Within transition-state theory on rev-vdW-DF2//r2SCAN+rVV10 (no better than guessing on published processes), the initial uptake of bis(ethylcyclopentadienyl)ruthenium after the inhibitor acetylacetone (enol) (100 Pa; a layer with a one-molecule gap in each cell wherever it stays) on bare Ru(0001) compared with AlN(0001) (0.75 ML NH2 and 0.25 ML NH3 on the top-layer Al sites) (precursor partial pressure 10 Pa) (remark: this method missed its lab check on sticking probabilities; first steps on ideal surfaces, not a film's selectivity; this approach missed its lab check on selectivity; uptake on AlN may be too low; uptake on Ru(0001) may be too high) is found to have a log10 of the uptake rate on Ru(0001) over that on AlN (150 °C) of 35.7, a log10 of the uptake rate on Ru(0001) over that on AlN (250 °C) of 28.7 and a log10 of the uptake rate on Ru(0001) over that on AlN (350 °C) of 23.9.